Calculated properties

## MoReTe4 (P-3m1)
rev-vdW-DF2 results
largest spin moment on one atom: 0.374 μB